With SevenNet-0 (machine-learned potential), we obtain for Ba3SiGe2O9 [R-3m] a Debye temperature (elastic) of 443.6 K.
With DFT (PBEsol), we obtain for ZnPb3STe3 [Amm2] a Debye temperature (elastic) of 161.6 K.
With DFT (PBEsol), we obtain for Ga2Pd2PtRh [Pmc2_1] a Debye temperature (elastic) of 313.6 K.
With HSE06 hybrid DFT, we obtain for TiHfSi2 [C2] a Debye temperature (elastic) of 483.3 K.